DFT results

When the etch step (*Ge)GeH2F → *GeH + GeHF(g) (GeHF leaving) on H-terminated Ge(111) (one H per surface Ge atom) (1.25 nm² cell) is calculated with HSE06-D3(BJ)//r2SCAN+rVV10 (remark: r2SCAN+rVV10 missed its lab check on desorption), the ΔE$_{rxn}$ (to separated products) is 1.84 eV.